Simulation summary

1. YNiGa2Al4 (P4/mmm): DFT (r2SCAN) field gradient Vzz (Y) 4.51 ×10²¹ V/m², field gradient's asymmetry (Y) 0.00, field gradient Vzz (Ni) 0.32 ×10²¹ V/m², field gradient's asymmetry (Ni) 0.00, quadrupole coupling size (Ni) 1.27 MHz, highest NQR line (Ni) 0.634 MHz
2. NpCl₂F₅ (P1̄): r2SCAN+rVV10 net moment 0.00 μB/atom
3. K₃CuGe₄ (Pmmn): DFT (r2SCAN) electron mass (along c) 0.30 m_e, electron mass (along a) 0.61 m_e, electron mass (along b) 0.89 m_e
4. SrCa₃Pd (Amm2): DFT (r2SCAN) mean Bader charge (Sr) 0.95 e, mean Bader charge (Ca) 0.60 e, mean Bader charge (Pd) -2.70 e
5. Sr2H3F (Pmc21): DFT (r2SCAN) electrons per atom (filled shells, H 1s) 1.6, band centre from the valence band top (filled shells, H 1s) -0.88 eV, electrons per atom (filled shells, F 2p) 5.8, band centre from the valence band top (filled shells, F 2p) -4.07 eV
6. ThMgZn (P6̄2m): DFT (r2SCAN) electrons per atom (filled shells, Th 6d) 3.6, band centre from the Fermi level (filled shells, Th 6d) -1.73 eV, electrons per atom (filled shells, Th 5f) 0.4, band centre from the Fermi level (filled shells, Th 5f) -1.09 eV, electrons per atom (filled shells, Zn 3d) 9.9, band centre from the Fermi level (filled shells, Zn 3d) -7.30 eV
7. Na4Pd3RhO8 (C2/m): DFT (r2SCAN) spin polarisation of current -100 %
8. CaRhGa₄ (Cmcm): DFT (r2SCAN) interband ε2 (3 eV) 12, interband ε2 (5 eV) 6.1